formula  symmetry  system  theory  result
CuNiCo4S8  #216  -  MACE-MPA-0 (machine-learned potential)  atomic volume 14.9 Å³ per atom
PtAg(11-20) surface  #187  5.6 Å film  PET-OMat-S (machine-learned potential)  surface formation energy 1.44 J/m2